First-principles data

Calculations on migration of the F interstitial in dinickel silicide in Pnma with RPBE on rescaled r2SCAN geometries (remark: not checked against measurements) yield a migration barrier for diffusion along [010] (without zero-point energy) of 0.26 eV and a migration barrier for diffusion along [010] (with zero-point energy from r2SCAN) of 0.25 eV.